Calculated properties

* β-Si3N4(0001) with 6.0 NH2 and 6.0 NH per nm², surface N atom (bonded to 2 H and Si, and to Ga of the adsorbate; donating an H bond to N; level with the adsorbate-free surface's top heavy atom) beside the adsorbed product of the step N-GaMe2* + NH3 → N-GaMe(NH2)* + CH4 (earlier: GaMe3 binds at N-H and loses Me as CH4), coverage 0.67 per nm²: HSE06 ΔSCF on r²SCAN+rVV10 geometries (remark: its lab check passed, but had no case like this; the product may have lower forms) N 1s core-level binding energy (CLBE, from the surface's pre-adsorption vacuum level, aligned to one measured peak) 403.07 eV, N 1s BE shift from the substrate signal 2.63 eV
* α-cristobalite SiO2(101) with 4.9 single silanols per nm², N atom (in C4H14N3Zr; bonded to 2 C and Zr; one of 2 alike) of the adsorbed product of the step O-Zr(NMe2)3* + NH3 → O-Zr(NH2)(NMe2)2* + HNMe2 (earlier: Zr(NMe2)4 binds at O-H and loses NMe2 as HNMe2), coverage 0.61 per nm²: HSE06 ΔSCF on r²SCAN+rVV10 geometries (remark: its lab check passed, but had no case like this; the product may have lower forms) N 1s core-level binding energy (CLBE, from the surface's pre-adsorption vacuum level, aligned to one measured peak) 403.04 eV